Computed values

## tetragonal ThAgAsO [P4/nmm]
r²SCANh results
ΔH_f: -2.1 eV atom⁻¹

## trigonal Hf2PtAuAlN [P3m1]
r²SCAN results
compression modulus: 160 GPa

## monoclinic NdYAl2O6 [P21/m]
r²SCAN results
optical permittivity ε_opt: 4.03
frequency of the lowest Γ-point optical mode: 104 cm-1
maximum phonon frequency ω_max at Γ (with NAC): 767 cm-1

## Y6ScMg22 [R3m], interstitial H
r²SCAN results
binding energy of a single interstitial H atom: 1.20 eV
volume change on inserting one H atom: -0.6 Å^3
change in total magnetization of the cell upon insertion of one H atom: 1.49 μB

## rhombohedral ordered Mg0.5Hg0.5Te [R-3m], (11-26) surface
r²SCAN+rVV10 results
remark: perhaps lowered by a distortion
surface formation energy: 0.3 J/m2

## tetragonal TiIrVO6 [P-421m]
r²SCAN results
net magnetic moment μ: 0.0 μ_B/atom

## orthorhombic Pt2PbSb [Pmmn]
PBEsol results
shear modulus G: 35 GPa
modulus of elasticity: 96 GPa

## tetragonal LiPa2TaO8 [P-42m], (2 2 1) surface
r²SCAN results
surface formation energy: 1.0 J/m2

## Cs4Ca3I10 [I4/mmm]
r²SCAN+U ΔSCF, scaled to measurement results
estimated energy of the first Ce³⁺ 4f–5d absorption band: 3.07 eV

## rhombohedral Ra2P [R-3m]
r²SCAN+D4 results
net magnetic moment μ: 0.0 μ_B/atom

## monoclinic TlV3O8 [P21/m]
HSE06, on r²SCAN+rVV10's cells results
volume deformation potential a_V of the HSE06 gap: 6.08 eV
dE_g/dP (HSE06): -158.6 meV per GPa

## rhombohedral Zn3BeS4 [R3m]
r²SCAN results
high-frequency dielectric constant ε_∞ (r2SCAN): 5.30

## tetragonal Na2CoCuAl4Si2 [I4/mmm], (0 0 1) surface
r²SCAN results
vacuum work function: 2.6 eV

## monoclinic Rb7Ce4GdS12 [P2/m]
r²SCANh results
ΔH_f: -2.0 eV atom⁻¹

## triclinic Li3CdSbO5 [P-1]
DD-r²SCANH with spin-orbit coupling results
DD-r2SCANH minimum direct gap minus fundamental gap: 0.00 eV

## rhombohedral Co24Zn7GaN6 [R-3m]
r²SCAN results
remark: the magnetic order is undecided
net magnetic moment μ: 0.8 μ_B/atom

## V3(PO4)2 [Cmce]
r²SCAN+U results
volumetric mass density: 4.23 g/cm³
energy above the lowest-energy combination of other phases: 25 meV/atom

## Sc2Ti5Al13 [P4/mmm]
r²SCAN results
compression modulus: 103 GPa

## monoclinic BaB5C2N2H3 [Cm], Be_{B}
the study of a defect (r²SCAN, against HSE06's band edges) results
ΔH_f of the defect at E_F = E_VBM + E_g/2 in its most favorable growth limit: 0.95 eV

## 2H-silicon carbide
r²SCAN for the defects, against the other code's G0W0 band edges results
p-type Fermi-level pinning energy relative to the G₀W₀ valence band maximum: -0.43 eV
n-type pinning energy below the G0W0 conduction band minimum: -1.15 eV

## cubic MnCo2Zn [Fm-3m]
r²SCAN results
ΔH_f: 0.0 eV atom⁻¹

## Sc2FeGe2 [C2/m]
r²SCAN results
ΔH_f: -0.7 eV atom⁻¹

## monoclinic YWN3 [C2/c]
HSE06 results
ΔH_f: -1.0 eV atom⁻¹

## LaAlN2 [I-42d]
r²SCAN results
V/N: 14 Å3/atom

## LaMn3(IO3)(SeO3)7 [P1]
HSE06 results
ΔH_f: -1.1 eV atom⁻¹

## tetragonal Ti5N4 [I4/m], (3 1 0) surface
r²SCAN results
surface formation energy: 1.7 J/m2

## HfTe [P4/nmm]
r²SCAN+D3 results
compression modulus: 54 GPa

## rhombohedral ordered Hf0.25Zr0.75C [R-3m]
r²SCAN results
net magnetic moment μ: 0.0 μ_B/atom

## orthorhombic FeCoB8 [Pmn21]
r²SCAN results
V/N: 7 Å3/atom

## UCr4C4 [I4/m]
PBEsol results
V/N: 10 Å3/atom

## cubic Li2NiGe [F-43m]
r²SCAN results
net magnetic moment μ: 0.0 μ_B/atom

## Na3PtAg2Sn3 [P-62m], no spin
r²SCAN results
ΔH_f: -0.3 eV atom⁻¹